According to HSE06 on r2SCAN+rVV10 geometries, a free-standing (011) film of 8 cation layers cut from polar orthorhombic (Pca21) Hf0.5Zr0.5O2 (polar axis c, Hf and Zr in alternate planes, with 3 × (O replaced by NH) on each face per 37 Å² cell) (remark: not checked against measurements; it may have no barrier to the lower form; sensitive to the arrangement of H; only metastable) has a vacuum level at the polarization's positive face minus that at its negative face of -0.69 eV.